DFT results

| Compound | Space group | System | Method | Remark | Result |
|---|---|---|---|---|---|
| 2H-MoS2 | P63/mmc | Fe on Mo's site | r²SCAN+rVV10 with HSE06 band edges | this method missed its lab check on levels | 0–0 transition energy for electron capture starting from charge state 0 0.75 eV; Franck-Condon shift dFC for capture of an electron by a center of charge 0 0.24 eV; mean energy of the phonons coupled to electron capture by a center of charge 0 18 meV; lower bound to the Huang-Rhys S factor for electron capture at a centre in charge state 0 13.1; classical electron capture barrier for charge state 0 0.27 eV; emission bandwidth at 300 K for electron capture by a center of charge 0 0.27 eV |
| NiAl | Pm-3m | in shear on (110) along [1-11], other stresses relaxed | r²SCAN | - | strain energy at 33.9% shear strain 145.1 meV/atom; strain energy at 35% shear strain 152.8 meV/atom; strain energy at 36.8% shear strain 164.4 meV/atom; strain energy at 38.5% shear strain 175.9 meV/atom |
| a free-standing (011) film of 8 cation layers cut from polar orthorhombic (Pca21) HfO2 | - | polar axis c, with 3 H2O taken up on each face and 1 × (H⁺ taken off on the positive face and H⁺ added on the negative face) per 37 Å² cell | r²SCAN+rVV10 | not checked against measurements | d_avg(H₂O–cation) for 1-coordinate H₂O at the positive polar surface 2.16 Å; average Bader charge of H₂O coordinated to 1 cation on the positively polarized surface 0.01 e |
| Ge | - | divacancy (V2), at the measured lattice, charge -2, spin 1, about C2h symmetry, nucleus: Ge with 4 Ge at 2.45 to 2.49 Å, 4.41 Å from the atom with the most spin, mean of 2 alike | r²SCAN on HSE06 geometries | the ground state is unsure; probably depends on the cell's size; the isotropic part lacks core polarization | isotropic ⁷³Ge hyperfine constant -5.52 MHz; ⁷³Ge axial hyperfine parameter b (defined by A∥ = a + 2b) -0.13 MHz |
| h-BN | - | Ta incorporated on the B sublattice, in the growth that favours it most, with chemical potentials relative to the elements of -0.92 eV for Ta and -0.88 eV for B | r²SCAN+rVV10 with HSE06 band edges | not converged with the cell's size; an unsure finite-size correction; not checked against measurements | energy of formation for net charge +2 with the electron chemical potential at the VBM 1.10 eV; energy of formation for net charge -3 with the electron chemical potential at the VBM 22.38 eV |
| 3C-SiC | F4̄3m, No. 216 | H incorporated on the C sublattice, charge +1, H relaxed off the site, like an interstitial beside a vacancy, no free-carrier scattering | HSE06 (partly with r²SCAN force constants) + T-matrix and Boltzmann transport | the same calculation in r2SCAN missed its lab check on dopants that give free carriers; the defect's scattering is probably a little low; may not be converged in the phonon mesh; from a small supercell, whose images affect the defect strongly | defect density required to reduce the lattice thermal conductivity by 10% at 300 K 2.2e+18 cm⁻³; defect density required to reduce the lattice thermal conductivity by 50% at 300 K 3.7e+19 cm⁻³ |
| an adlayer of atomic Al on Al-terminated Al3Ta(110) | - | 1.4 nm² cell | rev-vdW-DF2 | lies above a mixture of thinner and denser layers in rev-vdW-DF2 | WF at 2.2 per nm² 4.21 eV; mean Bader charge per adsorbate at 2.2 per nm² 0.01 e; WF at 4.3 per nm² 4.29 eV; mean Bader charge per adsorbate at 4.3 per nm² 0.03 e; WF at 6.5 per nm² 4.29 eV; mean Bader charge per adsorbate at 6.5 per nm² 0.04 e |
| O₂ interstitial in amorphous In-Ga oxide with a cation ratio of In:Ga = 3:1 | - | at a site beside a void where it rests at charge 0 as a triplet O2 molecule, with O bonded to no metal, and O bonded to no metal, Fermi level at the conduction band minimum, against O2 gas | HSE06 (relaxed in HSE06) | a learned potential made the glass; not checked against measurements, and a related check on crystals missed; without dispersion; one site in one model | ΔEf (charge 0) 1.32 eV; ΔEf (charge -1) 1.11 eV; ΔEf (charge -2) 0.66 eV |